DFT results

At the MACE-MPA-0+D3(BJ) (machine-learned potential) level, Zn2SSe (space group I2_12_12_1, no. 24) shows an energy relative to the P-4m2 order with 33% unlike pairs of -2.465 meV/atom.